Q: What does PBEsol give for F6HfInNa (space group P312, no. 149)?
A: The hole effective mass (harmonic mean over directions) is 1.607 mₑ.

Q: What does PBEsol give for Al3N9OSi5 (space group Pbcm, no. 57)?
A: The hole effective mass (harmonic mean over directions) is 1.270 mₑ.

Task: estimate the SCAN result for CaSiF6 (space group R-3) (remark: doubtful).
Answer: hole effective mass (harmonic mean over directions) 8.715 mₑ

Task: estimate the PBEsol result for CdF6Sr2 (space group Cmce, no. 64) (remark: doubtful).
Answer: hole effective mass (harmonic mean over directions) 5.601 mₑ

Task: estimate the PBEsol result for AuClI2K4 (space group Imma, no. 74).
Answer: hole effective mass (harmonic mean over directions) 1.881 mₑ and energy per atom referenced to the P-1 atomic arrangement -6.674 meV/atom

Task: estimate the PBEsol result for BaGe4O6Sr (space group Amm2, no. 38).
Answer: hole effective mass (harmonic mean over directions) 0.415 mₑ

Task: estimate the r2SCAN result for CaO6Pd2Sr (space group Amm2, no. 38) ([010] axis strained uniaxially by -0.8%).
Answer: hole effective mass (harmonic mean over directions) 2.188 mₑ, E(ε) − E(0) 0.742 meV/atom and uniaxial stress (tension positive) -2.259 GPa

Q: What does r2SCAN give for MgF2 (space group Cmce)?
A: The hole effective mass (harmonic mean over directions) is 3.022 mₑ.

Q: What does PBEsol give for Li3NbSeTe3 (space group R3m, no. 160)?
A: The hole effective mass (harmonic mean over directions) is 0.993 mₑ, the polycrystalline shear modulus in the Voigt-Reuss-Hill approximation is 3.79 GPa, the E_VRH is 9.88 GPa, the stiffness matrix element C11 is 12.43 GPa and the stiffness matrix element C12 is 4.06 GPa.

Q: What does HSE06 give for NaCu2InTiSe4 (space group P-42m) (remark: doubtful)?
A: The hole effective mass (harmonic mean over directions) is 0.747 mₑ.

Q: What does WC give for Au2S3SeSiZn (space group Cm, no. 8)?
A: The hole effective mass (harmonic mean over directions) is 0.488 mₑ.

Q: What does LDA give for Li2InScSSe3 (space group P1) (on the lattice of Li2InAlSSe3) (remark: doubtful)?
A: The hole effective mass (harmonic mean over directions) is 0.953 mₑ.